otherwise H-passivated (110) surface of Si, band of the bend of SiH bonded to Ge and two Si (2 modes per cell) at the reacting site before the step Si2H6(g) → Si2H5* + H* (at two bonded surface atoms (bare Ge and bare Ge)), 1.3 nm² surface cell by r²SCAN+rVV10 → harmonic frequency ω of the band's lowest-frequency mode 609 1/cm, harmonic vibrational frequency of the band's highest mode 639 1/cm
α-cristobalite SiO2(101) with 4.9 Si-H per nm², band of the bend of SiH bonded to three O (mixed with the motion of the slab's own bonds; 16 modes per cell), 1.6 nm² surface cell by r²SCAN+rVV10 (remark: such values missed their lab check in r2SCAN+rVV10) → harmonic frequency ω of the band's lowest-frequency mode 847 1/cm, harmonic vibrational frequency of the band's highest mode 895 1/cm, harmonic wavenumber ν̃ probed by a surface-normal electric field 884 1/cm, harmonic wavenumber ν̃ probed by an in-plane electric field 857 1/cm